ZnTl2SiTe4 in I-42m, No. 121, (100)-oriented surface, slab thickness = 4.2 Å by DFT-PBEsol -> valence band maximum below the vacuum level 5.2 eV
BaZnSe2 in Pnma, (001) surface, 22.8 Å film by DFT-PBEsol -> valence band maximum below the vacuum level 5.0 eV